Crystal & Space group & System & Theory & Remark & Result \\
\hline
CoFeB & #46 & - & PW91 & - & magnetic moment per atom 0.96 μB/atom \\
Zn2Cu & Fd-3m & - & RPBE & - & cell volume per atom 14.5 Å³/atom \\
TiHfCN & #123 & (001) biaxial strain, ε = -1% & DFT (r2SCAN) & - & calculated band gap 0.00 eV \\
K2Li2OI2 & #139 & - & SevenNet-0 (machine-learned potential) & - & cell volume per atom 30.7 Å³/atom \\
RuRhAl2 & Pm & - & rSCAN & doubtful: it includes the strain energy of another functional's geometry & enthalpy of formation -0.96 eV/atom \\
calcite-type GaBO3 & - & (0001)-plane biaxial strain: +2.4%, cell clamped out of plane & DFT (r2SCAN) & - & energy difference ΔE with respect to the unstrained lattice 17.70 meV per atom; mean in-plane stress (negative in compression) 13.39 GPa \\
LaYTa2O8 & #3 & (001) biaxial strain, ε = +2.4% & DFT (PBE) & - & cell volume per atom 13.8 Å³/atom \\
HfVO4 & P-4m2 & - & DFT-LDA & - & mean density of states in a window of roughly ±0.2 eV centred on EF 0.314 states/eV per atom; spin polarization P close to the Fermi level 96.97 %; largest on-site spin moment 0.817 μB \\
ZnGeN2 & #14 & (001) biaxial strain, ε = -0.75% & MACE-MPA-0 (machine-learned potential) & - & energy difference ΔE with respect to the unstrained lattice 1.194 meV per atom; mean in-plane stress (negative in compression) -2.064 GPa \\
TiVO4 & C2/c & - & revPBE & - & magnetic moment per atom 0.17 μB/atom \\
HfMoN2 & #187 & - & TPSS & - & mean density of states in a window of roughly ±0.2 eV centred on EF 0.619 states/eV per atom \\
SrPbO2 & #123 & - & MACE-MPA-0 (machine-learned potential) & - & lowest optical phonon frequency at Γ (imaginary shown as negative) -184.3 cm^-1 \\